Calculated properties

* Ru(0001), with a quarter layer of O in hcp hollows (2×2), C atom (bonded to 3 H and C) of intact adsorbed Si(nPr)(OMe)3, coverage 0.57 per nm²: r2SCAN+rVV10 bond length C-H 1.09 Å, bond length C-C 1.52 Å, height above the adsorbate-free surface's top heavy atom 2.7 Å
* hydroxylated α-Al2O3 (0001) facet with bridge-bonded OH at a surface concentration of 15.3/nm², C atom (in C2H5Al; bonded to 2 H and Al) of the adsorbed product of the step O-AlMe2* + O → O-AlMe(CH2)* + OH (earlier: AlMe3 monomer binds at O-H and loses Me as CH4), adsorbed at an areal density of 0.73/nm²: r2SCAN+rVV10 (remark: the product may have lower forms) bond length C-H 1.09 Å, bond length C-Al 1.98 Å, height above the adsorbate-free surface's top heavy atom 2.5 Å
* p(2×2)-O/Ir(111) (0.25 ML, fcc hollow), C atom (bonded to 3 H and Si; one of 3 alike) of intact adsorbed SiMe3(OH), adsorbed at an areal density of 0.98/nm²: r2SCAN+rVV10 bond length C-H 1.09 Å, bond length C-Si 1.85 Å, height above the adsorbate-free surface's top heavy atom 2.3 Å